Within DFT (r2SCAN), a substitutional vanadium impurity at the Si site complexed with a Si-site vacancy in 4H-SiC (space group P63mc) (hk configuration on Si sites, total magnetic moment 1 μ_B for q = -2 and 0 μ_B for q = -3) (remark: the spin is unsure; may be a broken-symmetry spin state; such values missed their lab check) is found to have a ΔE_rel at q = -2, initial geometry q = -3 of 0.32 eV, a Huang-Rhys parameter for charge state -2, from the relaxed geometry of charge state -3 of 6.1, an effective vibrational energy ħΩ of the charge -2 state along the -2/-3 configuration coordinate of 43 meV, a ΔE_rel at q = -3, initial geometry q = -2 of 0.26 eV, a Huang-Rhys parameter for charge state -3, from the relaxed geometry of charge state -2 of 4.8 and an effective vibrational energy ħΩ of the charge -3 state along the -2/-3 configuration coordinate of 41 meV.

Within DFT (PBEsol), CdTe (space group F-43m) (sheared along [001] on (110), cell otherwise free to relax) is found to have a τ_true(γ = 21%) of 4.17 GPa, a τ_true(γ = 24.5%) of 4.73 GPa and a τ_true(γ = 25.4%) of 4.72 GPa.

a single Ni interstitial in low-density amorphous SiO2 (lowest-energy site per supercell, averaged over supercells) was studied in DD-PBE0 on r2SCAN geometries (remark: not checked against measurements; the glass is a bond-switching model), where its ε(+/2+) − Ev equals 4.77 eV and its ε(-/+) − Ev equals 8.01 eV.

Within transition-state theory on RPBE//r2SCAN+rVV10, the reaction O-H* + O-TiCl3* → (O)2TiCl2* + HCl (later ligand exchange; following O-H* + TiCl4 → O-TiCl3* + HCl; the grafted Ti is bonded to two O and one OH of the surface) on amorphous Ta2O5 with 4.7 OH per nm² (1.27 nm² cell) (remark: r2SCAN+rVV10 missed its lab check on barriers; may be largely strain; one patch of a glass that a learned potential made) is found to have a base-10 logarithm of the barrier-crossing rate constant in s⁻¹ at 100 °C of 7.5, a base-10 logarithm of the barrier-crossing rate constant in s⁻¹ at 200 °C of 8.5, a base-10 logarithm of the barrier-crossing rate constant in s⁻¹ at 300 °C of 9.2 and a base-10 logarithm of the barrier-crossing rate constant in s⁻¹ at 400 °C of 9.7.

The point defect Se_F in sellaite (MgF2) was studied in hybrid DFT (HSE06) (remark: not checked against measurements), where its emission FWHM at room temperature for hole capture in charge state -1 equals 0.85 eV.

Within DFT (r2SCAN), a Zn atom (bonded to 4 O; 2.86 Å from the defect) at an O vacancy holding two H (charge 0; as two H on metals; the missing O was bonded to 1 In and 3 Zn; nearest metals Zn at 1.8 Å, In at 1.9 Å, Zn at 2.0 Å, Zn at 3.2 Å and Zn at 3.2 Å) in low-density a-InGaZnO4 model with ρ = 4.75 g·cm⁻³ (remark: such values missed their lab check; a learned potential made the glass; includes a lasting rearrangement of the glass; the sign means little, as η is near 1) is found to have a ⁶⁷Zn quadrupole coupling constant (C_Q) of -22.2 MHz and an EFG asymmetry parameter η of 0.93.

The band of the Mo-O stretch of O bonded to Mo and Si (mixed with the Si-O stretch of O bonded to Mo and Si; one mode per cell) at the reacting site before the step O-MoCl4* + H2S → O-MoCl3(SH)* + HCl (earlier: MoCl5 binds at O-H and loses Cl as HCl) on Q³ α-cristobalite SiO2(101) surface (4.9 SiOH nm⁻²) (cell area 1.6 nm²) was studied in rev-vdW-DF2 (remark: such values missed their lab check in r2SCAN+rVV10), where its band position (harmonic approximation) equals 923 1/cm.

Within r2SCAN+rVV10, Fe adatom at a close-packed Pt(100) step is found to have a closest Pt contact distance at the base of the step of 2.46 Å, a net Bader charge at the bottom of the step of 0.91 e and a Hirshfeld spin moment, absolute value, at the step's foot of 3.67 μB.

S-doped InAlP2 (P4̅m2), 6.25% S_P, 1.4×10²¹ cm⁻³ (ordered alloy, neutral dopants in a periodic supercell, undoped r2SCAN lattice parameters, without SOC) was studied in TASK on r2SCAN geometries (remark: not checked against measurements), where its dopant-induced shift of the lowest CBM sublevel equals -0.271 eV, its spectral weight of the lowest level formed by splitting of the conduction band edge Ec equals 41 %, its ΔE of the second-lowest split CBM level (doped minus undoped) equals 0.027 eV and its spectral weight (split conduction band edge, 2nd-lowest level) equals 50 %.

Ir/Pd(111) (single adatom) was studied in transition-state theory on PBEsol (remark: the same calculation in r2SCAN+rVV10 missed its lab check on barriers; only a scale, as the barrier is under 3 kT), where its surface-diffusion hop rate per path, lowest-barrier direction, 250 °C equals 1.9e+11 s⁻¹ and its surface-diffusion hop rate per path, lowest-barrier direction, 400 °C equals 3.2e+11 s⁻¹.

A Ti_Al-H_i pair in w-AlN (total spin moment of 0 μB in the +2 charge state and 1 μB in the +1 charge state, with a metastable structure in the +1 charge state) was studied in DFT (r2SCAN) (remark: one charge is never the lowest (negative U); the pair isn't bound at some charges), where its mass-weighted atomic displacement between the relaxed +2 and +1 charge states equals 1.13 amu^½ Å and its largest single-atom relaxation between charge states +2 and +1 equals 0.11 Å.

gaseous MgCpPh (name: (cyclopentadienyl)(phenyl)magnesium) was studied in ωB97M-V//ωB97X-D3(BJ) (remark: not checked against measurements), where its IP_vert equals 8.54 eV, its first adiabatic ionization energy equals 7.79 eV, its EA (adiabatic) equals 0.00 eV and its vertical detachment energy (VDE) of the anion equals 0.58 eV.